## atomic O adsorbed on Ru(0001) precovered with 1.3 dmbd per nm², 1.59 nm² cell, dmbd: 2,3-dimethylbutadiene
RPBE//rev-vdW-DF2 results
remark: the same calculation in rev-vdW-DF2 missed its lab check on clean surfaces; the clean surface's cell may differ in width
change in adsorption energy from the clean surface (positive if weaker): -0.07 eV